Simulation summary

According to r2SCAN molecular dynamics, the recoil ejection of SiCl2 from the surface of amorphous Si₃N₄ bearing NH₂ and NH, reconstructed and then loaded with 6.9 HCl per square nanometre (SiCl₂ with 2 Si-N bonds to the surface given 28.07 eV of translational energy straight out along the normal, its Si starting 4.09 Å under the highest atom, single run in a 1.16 nm² cell at 0 K) (remark: a learned potential made the glass) has a polar ejection angle θ of SiCl at the moment of escape of 17 °, an in-plane COM kinetic energy of the outgoing SiCl as it escapes the surface of 0.08 eV, a rovibrational kinetic energy of SiCl as it clears the surface of 0.65 eV, a slab kinetic energy as SiCl clears the surface of 3.57 eV and a maximum slab-atom displacement d_max as the SiCl clears the surface of 3.76 Å.

According to r2SCAN molecular dynamics, the recoil ejection of AlF from the surface of α-Al₂O₃(0001), initially bare, with O replaced by 2 F at 10.2 per nm² (Al at z_top − 2.74 Å (z_top = highest atom), AlF kicked as one unit along the outward normal with its shared ligands, bonded to the surface via 1 Al-O, 3 Al-F and 1 F-Al, A = 1.37 nm², T = 0 K, 19.17 eV recoil, single trajectory) has a polar ejection angle θ of AlF₃ at the moment of escape of 19 °, an in-plane COM kinetic energy of the outgoing AlF₃ as it escapes the surface of 0.05 eV, a rovibrational kinetic energy of AlF₃ as it clears the surface of 2.21 eV, a slab kinetic energy as AlF₃ clears the surface of 4.21 eV and a maximum slab-atom displacement d_max as the AlF₃ clears the surface of 4.09 Å.

According to r2SCAN molecular dynamics, the recoil ejection of Si from the surface of p(2×2)-reconstructed Si(100) slab (initially adsorbate-free, tilted dimers) with Cl added at a surface density of 10.2 nm⁻² (kick along the outward normal to the Si atom and not to its ligands, which has 1 Si-Si and 3 Si-Cl bonds to the surface or its ligands and lies 1.03 Å below the highest atom, 1.18 nm² cell at 0 K, one trajectory after a recoil of 4.316 eV) has a polar ejection angle θ of SiCl₃ at the moment of escape of 4 °, an in-plane COM kinetic energy of the outgoing SiCl₃ as it escapes the surface of 0.00 eV, a rovibrational kinetic energy of SiCl₃ as it clears the surface of 0.57 eV, a slab kinetic energy as SiCl₃ clears the surface of 0.23 eV and a maximum slab-atom displacement d_max as the SiCl₃ clears the surface of 0.10 Å.

At the r2SCAN molecular dynamics level, the recoil ejection of HfCl from the surface of rearranged form of bare monoclinic HfO2(001), then modified (added HCl: 2.8 per nm²) (HfCl with 5 Hf-O bonds to the surface given 17.85 eV of translational energy straight out along the normal, its Hf starting 2.05 Å under the highest atom, single run in a 1.06 nm² cell at 0 K) shows a polar ejection angle θ of HfClO(OH) at the moment of escape of 35 °, an in-plane COM kinetic energy of the outgoing HfClO(OH) as it escapes the surface of 0.70 eV, a rovibrational kinetic energy of HfClO(OH) as it clears the surface of 0.76 eV, a slab kinetic energy as HfClO(OH) clears the surface of 1.87 eV and a maximum slab-atom displacement d_max as the HfClO(OH) clears the surface of 2.43 Å.

According to r2SCAN molecular dynamics, the recoil ejection of ZrBr3 from the surface of monoclinic-phase ZrO₂ (1̄11), bare prior to replacing O with 2 Br (6.8 per square nanometre) (ZrBr₃ with 3 Zr-Br bonds to the surface given 2.348 eV of translational energy straight out along the normal, its Zr starting 2.12 Å under the highest atom, single run in a 1.33 nm² cell at 0 K) (remark: may be off, as the trajectory didn't conserve energy well) has a polar ejection angle θ of ZrBr₄ at the moment of escape of 53 °, an in-plane COM kinetic energy of the outgoing ZrBr₄ as it escapes the surface of 0.32 eV, a rovibrational kinetic energy of ZrBr₄ as it clears the surface of 0.19 eV, a slab kinetic energy as ZrBr₄ clears the surface of 0.99 eV and a maximum slab-atom displacement d_max as the ZrBr₄ clears the surface of 1.38 Å.